Computed values

1. O vacancy near the a-Al2O3/ZnO(11-20) interface, in the ZnO, 0.6 Å away from interface 2, site bonded to 1 aluminum and 3 zinc atoms: r²SCAN (remark: one site in one model; shallow levels aren't counted) stable charge across the gap of ZnO 2 e